First-principles data

- diffusion of Ag along the (101̄2)[12̄10] symmetric tilt GB in hcp Ru: GGA-PBEsol (remark: the same calculation in r2SCAN missed its lab check) Em(Ag_Ru–V_Ru) along [12̄10] 2.79 eV, Em(Ag_Ru–V_Ru) along [101̄1̄] 3.52 eV